Computed values

* a-TiO2 slab with 4.1 surface OH per nm², tricarbonyl(1,3-cyclohexadiene)ruthenium adsorbed, at a gas pressure of 10 Pa, in a 1.46 nm² simulation cell: transition-state theory on HSE06-D3(BJ)//r²SCAN+rVV10 (remark: not checked against measurements; one patch of a glass that a learned potential made) common logarithm of the fraction of sites occupied by the intact molecule at equilibrium at 250 °C, disregarding reactions -4.2
* bare tungsten(110), tricarbonyl(cycloheptatriene)molybdenum adsorbed on a full inhibitor layer of 3-hexyne (bound by hexyne → C6H9* + ½ H2; 3.4 per nm²), at a gas pressure of 10 Pa, in a 1.48 nm² simulation cell: transition-state theory on r²SCAN+rVV10 (remark: not checked against measurements; with estimated vibrations) common logarithm of the fraction of sites occupied by the intact molecule at equilibrium at 250 °C, disregarding reactions -8.9
* pristine TiN(100), bis(ethylbenzene)molybdenum adsorbed on a full inhibitor layer of butanethiol (bound by BuSH → C4H9S* + ½ H2; 5.6 per nm²), less one molecule per cell,, at a gas pressure of 10 Pa, in a 1.78 nm² simulation cell: transition-state theory on r²SCAN+rVV10 (remark: not checked against measurements; a structure isn't fully relaxed; its electronic state is in doubt; the reference layer relaxed to a lower form; with estimated vibrations) common logarithm of the fraction of sites occupied by the intact molecule at equilibrium at 250 °C, disregarding reactions -8.5
* a-SiO2 slab with 4.1 surface OH per nm², NH3 adsorbed on a full inhibitor layer of (dimethylamino)trimethylsilane (bound by SiMe3(NMe2) + H* → SiC3H9* + C2H7N; 2.8 per nm²), at a gas pressure of 10 Pa, in a 1.45 nm² simulation cell: transition-state theory on r²SCAN+rVV10 (remark: this method missed its lab check on layers' densities and losses; one patch of a glass that a learned potential made; the slab has a lower form) common logarithm of the fraction of sites occupied by the intact molecule at equilibrium at 250 °C, disregarding reactions -7.8
* 4H-SiC(0001), with one OH on each top Si atom, HfCl4 adsorbed, 0.98 nm² cell, gas at 10 Pa: transition-state theory on ωB97M-V//r²SCAN+rVV10 (remark: not checked against measurements; on the hexagonally stacked one of this polytype's two terraces) common logarithm of the fraction of sites occupied by the intact molecule at equilibrium at 250 °C, disregarding reactions -2.2
* a-HfO2 slab with 6.7 surface OH per nm², 3-hexyne adsorbed, at a gas pressure of 10 Pa, in a 1.19 nm² simulation cell: transition-state theory on HSE06-D3(BJ)//r²SCAN+rVV10 (remark: not checked against measurements; one patch of a glass that a learned potential made) common logarithm of the fraction of sites occupied by the intact molecule at equilibrium at 250 °C, disregarding reactions -3.5
* amorphous Si3N4 surface with 4.3 NH2 nm⁻² and 4.3 NH nm⁻², bis(cyclopentadienyl)ruthenium adsorbed on a full inhibitor layer of acetic acid (bound by AcOH + NH2* → C2H3O2* + NH3; 4.3 per nm²), at a gas pressure of 10 Pa, in a 1.16 nm² simulation cell: transition-state theory on rev-vdW-DF2//r²SCAN+rVV10 (remark: not checked against measurements; one patch of a glass that a learned potential made; the slab has a lower form; with estimated vibrations) common logarithm of the fraction of sites occupied by the intact molecule at equilibrium at 250 °C, disregarding reactions -6.7
* bare copper(111), bis(ethylcyclopentadienyl)ruthenium adsorbed on a full inhibitor layer of pivalic acid (bound by tBuCOOH → C5H9O2* + ½ H2; 3.4 per nm²), at a gas pressure of 10 Pa, in a 1.48 nm² simulation cell: transition-state theory on rev-vdW-DF2//r²SCAN+rVV10 (remark: not checked against measurements; with estimated vibrations) common logarithm of the fraction of sites occupied by the intact molecule at equilibrium at 250 °C, disregarding reactions -10.4
* hydroxylated monoclinic ZrO2(-111) facet bearing 4.5 bridging OH groups per square nanometer, methoxo(methyl)bis(methylcyclopentadienyl)hafnium adsorbed, at a gas pressure of 10 Pa, in a 1.33 nm² simulation cell: transition-state theory on ωB97M-V//r²SCAN+rVV10 (remark: not checked against measurements; includes a rearrangement of the surface) common logarithm of the fraction of sites occupied by the intact molecule at equilibrium at 250 °C, disregarding reactions -1.0
* bare ruthenium(0001), tricarbonyl(trimethylenemethane)ruthenium adsorbed on a full inhibitor layer of thiophene (bound by thiophene → C4H4S*; 2.5 per nm²), less one molecule per cell,, at a gas pressure of 10 Pa, in a 1.57 nm² simulation cell: transition-state theory on rev-vdW-DF2//r²SCAN+rVV10 (remark: not checked against measurements; it binds more strongly between the inhibitors; with estimated vibrations) common logarithm of the fraction of sites occupied by the intact molecule at equilibrium at 250 °C, disregarding reactions -8.0
* AlN(0001), with NH2 on three in four of the top Al atoms and NH3 on the rest, (1-ethyl-1,4-cyclohexadiene)(ethylbenzene)ruthenium adsorbed, 1.00 nm² cell, gas at 10 Pa: transition-state theory on HSE06-D3(BJ)//r²SCAN+rVV10 (remark: not checked against measurements; crowded by its periodic images; the polar slab has an unscreened field) common logarithm of the fraction of sites occupied by the intact molecule at equilibrium at 250 °C, disregarding reactions -5.8
* a-Al2O3 slab with 7.2 surface OH per nm², (cyclopentadienyl)indium adsorbed, at a gas pressure of 10 Pa, in a 1.11 nm² simulation cell: transition-state theory on ωB97M-V//r²SCAN+rVV10 (remark: not checked against measurements; one patch of a glass that a learned potential made; the adsorbed molecule has a nearly broken bond; the slab has a lower form) common logarithm of the fraction of sites occupied by the intact molecule at equilibrium at 250 °C, disregarding reactions -3.7
* bare molybdenum(110), H2O adsorbed on a full inhibitor layer of acetylacetone (enol) (bound by Hacac → C5H7O2* + ½ H2; 3.3 per nm²), at a gas pressure of 10 Pa, in a 1.54 nm² simulation cell: transition-state theory on rev-vdW-DF2//r²SCAN+rVV10 (remark: r2SCAN+rVV10 missed its lab check on layers' densities and losses; includes a rearrangement of the surface; the reference surface relaxed to a lower form) common logarithm of the fraction of sites occupied by the intact molecule at equilibrium at 250 °C, disregarding reactions -11.6